Calculated properties

Crystal; Space group; Theory; Root-mean-square displacement of Mg along one axis at 0 K [Å]; Root-mean-square displacement of Ge along one axis at 0 K [Å]; Root-mean-square displacement of As along one axis at 0 K [Å]; Root-mean-square displacement of P along one axis at 0 K [Å]
Mg₂Ge₂As₃P; C2, No. 5; r2SCAN; 0.061; 0.042; 0.043; 0.051